DFT results

| crystal | symmetry | system | functional | non-dissociative H2 adsorption energy with the r2SCAN functional [eV] |
|---|---|---|---|---|
| La2BiO2 | I4/mmm | (103) surface | r²SCAN | -0.08 |
| Rh4Pd3 | R-3m | (0001) surface | r²SCAN | -0.19 |
| tetragonal Cu6GeNi | No. 123 | (112) slab | r²SCAN | -0.61 |
| Zr2MoCN | P4/nmm | (001) surface | r²SCAN | -0.11 |
| ScHf4TaO12 | Cmm2 | (100) surface | r²SCAN | -0.27 |
| tetragonal InLa5Se4 | No. 87 | (310) slab | r²SCAN | -0.18 |
| orthorhombic Ca2O4Zr | No. 55 | (111) slab | r²SCAN | -0.15 |
| rhombohedral C2MgN3Ti4 | No. 166 | (10-110) slab | r²SCAN | -0.12 |
| rhombohedral Mo2N6Pd2Ta5 | No. 160 | (0001) slab | r²SCAN | -0.28 |
| orthorhombic As4InTh5 | No. 63 | (010) slab | r²SCAN | -0.16 |
| RbWO3 | Fd-3m | (111) surface | r²SCAN | -0.12 |
| monoclinic KLaO4Si | No. 14 | (011) slab | r²SCAN | -0.10 |
| tetragonal OSb3Y4 | No. 129 | (001) slab | r²SCAN | -0.20 |
| Ga37As34 | P3m1 | (10-10) surface | r²SCAN | -0.07 |
| BaIr2O6 | P-31m | (0001) surface | r²SCAN | -0.11 |
| orthorhombic As4InPr5 | No. 63 | (010) slab | r²SCAN | -0.10 |